First-principles data

PBEsol predicts that Pb2ZrSnO6 [P4/mmm] has an average volume per atom of 14 Å³/atom.
GFN1-xTB (tight binding) gives tetragonal Be4ZnTe5 [I-4m2] a lowest zone-center optical phonon frequency (negative if imaginary) of 62.63 cm-1.
HSE06 gives tetragonal Ba2CaRuSe6 [I4/m] (-2.4% biaxial strain in the (001) plane) a calculated minimum direct band gap of 1.288 eV and a maximum site-projected spin moment of 0.000 μB.
r²SCAN predicts that Co2PtNi8 [C2/m] has a formation energy from the elements of 0.0 eV/atom.
PBEsol gives Sr2Sc2O5 [P4/mmm] (-2% uniaxial strain along [100]) an average volume per atom of 14 Å³/atom.
r²SCAN gives tetragonal LaRh2Si2 [I4/mmm] an average volume per atom of 18 Å³/atom.
PBEsol predicts that cubic Cr6GaP [Pm-3] has an average volume per atom of 11 Å³/atom.
PET-OMat-S (machine-learned potential) gives AgCuIn2 [P-6m2] a stiffness matrix element C11 of 77.33 GPa, a stiffness matrix element C12 of 87.81 GPa, a stiffness matrix element C13 of 24.70 GPa, a stiffness matrix element C33 of 154.9 GPa and a stiffness matrix element C44 of 16.95 GPa.